Calculations on YScNi (#11) with r²SCAN yield an energy of formation of -0.28 eV/atom.
With r²SCAN, we obtain for Pd7InBi2Te2 (I4/mmm) an energy of formation of -0.34 eV/atom.
With r²SCAN, we obtain for Tl2FePd3S6 (P-3m1) a largest spin moment within a sphere of 2.08 μB.
Calculations on TmWO4Br (#2) with r²SCAN yield an energy of formation of -2.76 eV/atom.